Mn3Cu2Zn3 (Immm); DFT (PBEsol); density of states within about 0.2 eV of the Fermi level 0.708 states/eV per atom; spin polarisation near the Fermi level -10.28 %; largest spin moment on one atom 3.053 μB
Ga1 Na1 Te2 (#166); r2SCAN meta-GGA; formation energy -0.55 eV per atom
ScPb2TaO6 (I4/m); r2SCAN meta-GGA; volume 13.3 Å³ per atom
Au4 B1 (#166); optB88-vdW (remark: doubtful: it includes the strain energy of another functional's geometry); formation energy 0.29 eV per atom
C₁₀H₄Br₂N₄S₄ (#14); r²SCAN+D3(BJ); hole mass (harmonic mean over directions) 1.143 m_e
Ba2SrTi3O9 (Cm), +3% shear strain between [001] and [100]; r2SCAN meta-GGA (remark: doubtful); hole mass (harmonic mean over directions) 1.400 m_e
Ir1 Ta1 (#62); r²SCAN+rVV10; density of states within about 0.2 eV of the Fermi level 0.412 states/eV per atom
CsYHgSe3 (Cmcm); DFT (PBEsol); electron effective mass 0.21 electron masses
Ti5Pb4 (I4/mmm); MACE-MPA-0 (machine-learned potential) (remark: without LO-TO splitting); highest zone-center phonon 200 cm⁻¹
In2 Sc1 Zn1 (#123); optPBE-vdW; volume 21.1 Å³ per atom
Cu2SnP2 (I-42d); SOGGA11-X; calculated band gap 1.04 eV
Ag2 V3 (#139), fixed Ti₃Ag₂ cell; HSE06 hybrid DFT; elastic constant C33 64.36 GPa; elastic constant C44 28.26 GPa; Poisson's ratio (Hill average) 0.246; longitudinal speed of sound in a polycrystal 3.568 km/s; transverse speed of sound in a polycrystal 2.071 km/s; elastic Debye temperature 265.9 K
Al1 W7 (#123); HSE06 hybrid DFT (remark: doubtful: it includes the strain energy of another functional's geometry); formation energy 0.08 eV per atom
P6 Pt1 Sr1 (#12); r2SCAN meta-GGA; calculated smallest direct gap 0.950 eV
C3 Cr1 Ta1 Ti1 (#44); DFT (PBEsol); volume 9.8 Å³ per atom
Ta3 Ti2 W3 (#71); EAM (force field); lowest optical phonon at the zone centre (negative if imaginary) 56.94 cm⁻¹
Mg3Al2SiO8 (Cm); r2SCAN meta-GGA; lattice constant a 16.62 Å; lattice constant b 3.014 Å; lattice constant c 5.545 Å; density 3.397 g/cm³; mean distance to the nearest neighbour 1.840 Å; β of the conventional cell 95.42 °
H2 Ni1 O2 (#12); SCAN; calculated band gap 2.69 eV; vs measured: H2 Ni1 O2 (P-3m1): optical gap 3.7 eV (approximate, p-type, discharged electrode material, optical absorption)
Bi1 Te1 U1 (#129), biaxial ε∥ = +1%, (001) plane; rVV10; volume 31.9 Å³ per atom
alpha′-Ag3In (Pm-3m), +1.2% uniaxial strain along [110]; vdW-DF2; density of states within about 0.2 eV of the Fermi level 0.349 states/eV per atom; mean Fermi velocity 10.90 10⁵ m/s; energy relative to the unstrained cell -0.170 meV/atom; uniaxial stress, positive in tension 0.115 GPa
Cr1 Mn1 O6 Sn1 (#149); HSE06 hybrid DFT; magnetic moment 0.56 μB per atom
As3 Ga2 N1 Sb2 (#156); r2SCAN meta-GGA; formation energy 0.18 eV per atom
Mg3Cd2HgSe6 (P3m1); r2SCAN meta-GGA; electron effective mass 0.14 electron masses
Cl1 F6 K1 (#166), (11-20) biaxial strain, ε∥ = +1.6%, ε⊥ = 0; DFT (PBEsol); energy relative to the unstrained cell -0.200 meV/atom; mean in-plane stress, positive in tension 0.525 GPa
Au2 Sb2 Sn1 (#166), biaxial ε∥ = -1.5%, (0001) plane; r2SCAN meta-GGA; lattice constant a 4.083 Å; lattice constant c 24.90 Å; density 10.48 g/cm³; mean distance to the nearest neighbour 2.847 Å; shortest distance from Sb to its first shell of neighbours 2.853 Å; longest distance from Sb to its first shell of neighbours 3.031 Å
Mo4 N4 Zr1 (#87); AM05; density of states within about 0.2 eV of the Fermi level 0.459 states/eV per atom
Ti9Al3CN2 (P-3m1); r2SCAN meta-GGA; density 4.337 g/cm³; mean distance to the nearest neighbour 2.232 Å; lattice constant a 5.838 Å; lattice constant c 7.158 Å; mean distance from the Al site to its 12 nearest neighbours 2.920 Å
ordered Mo₁.₅W₁.₅Si (#155), biaxial ε∥ = +2%, (0001) plane; r2SCAN meta-GGA; lattice constant a 7.067 Å; lattice constant c 8.343 Å; density 12.36 g/cm³; mean distance to the nearest neighbour 2.533 Å; shortest distance from W to its first shell of neighbours 2.469 Å; longest distance from W to its first shell of neighbours 3.048 Å
C1 Ga1 Rh3 (#221); BLYP; volume 14.1 Å³ per atom
In2TeS (P4/mmm); r2SCAN meta-GGA; lattice constant a 4.228 Å; lattice constant c 5.957 Å; density 6.072 g/cm³; mean distance to the nearest neighbour 2.979 Å
Se2 Ta1 Te2 Zr1 (#164), under 1.5 GPa; r²SCAN+D3(BJ); lattice constant a 3.704 Å; lattice constant c 12.68 Å; density 7.554 g/cm³; mean distance to the nearest neighbour 2.729 Å; shortest distance from Ta to its first shell of neighbours 2.785 Å; longest distance from Ta to its first shell of neighbours 2.785 Å
Ga1 Ni4 Sb1 Zr2 (#164), under uniaxial strain of +2% in the [1-100] direction; r2SCAN meta-GGA; volume 15.2 Å³ per atom